Computed values

[HSE06 ΔSCF on r2SCAN+rVV10 geometries] a-HfO2 functionalized with OH at 6.7 groups/nm², Mo atom (bonded to 2 O and 2 Cl, and to 2 O of the surface) of intact adsorbed MoO2Cl2, adsorbed at an areal density of 0.84/nm² (remark: its lab check passed, but had no case like this; one small patch, and a learned potential made the glass; its calibration, in a metal, may not carry over; less sure, as electrons probably drifted into a level that the hole pulls down; functionals disagree widely; less sure for a transition metal in a compound): core-level Mo 3d5/2 binding energy (from the vacuum level of the adsorbate-free surface, calibrated to one measured line) = 238.20 eV
[r2SCAN+rVV10] clean, stepped (001) surface of silicon (2×1, SB steps, rebonded edge), reaction SiH2(g) → SiH2* (addition to dangling bonds; the Si atom bridges the two sites) at two neighbouring rebonded atoms at a step's foot (bare Si and bare Si), 4.73 nm² surface cell (remark: a structure isn't fully relaxed; the steps were kept buckled, though a level form with spins is lower in some methods): length of the new Si-Si bond in the product (shorter of two) = 2.41 Å, length of the new Si-Si bond in the product (longer of two) = 2.41 Å
[r²SCAN] amorphous form of InGaZnO4, O atom (bonded to 1 Ga and 2 Zn; 3.18 Å from the defect) at an O vacancy holding one H (charge +1; as H on metal; the missing O was bonded to 3 In and 1 Zn; nearest metals Zn at 1.8 Å, In at 2.2 Å, In at 2.3 Å, In at 2.5 Å and Zn at 3.0 Å) (remark: such values missed their lab check; a learned potential made the glass): quadrupole coupling C_Q of ¹⁷O = 3.23 MHz, field-gradient asymmetry η = 0.11
[HSE] corundum (aluminium oxide), (N(O) + Cu(i)) complex, most stable geometry for each charge state (remark: not checked against measurements): change in formation energy at a hydrostatic volume change of -1.5% (charge 0) = 306 meV, change in formation energy at a hydrostatic volume change of +1.5% (charge 0) = -297 meV, change in formation energy at -2% biaxial strain in the (001) plane (charge 0) = 443 meV, change in formation energy at +2% biaxial strain in the (001) plane (charge 0) = -415 meV, change in formation energy at -1% strain under uniaxial stress along [100] in the most favourable orientation (charge 0) = 69 meV, change in formation energy at +1% strain under uniaxial stress along [100] in the most favourable orientation (charge 0) = -89 meV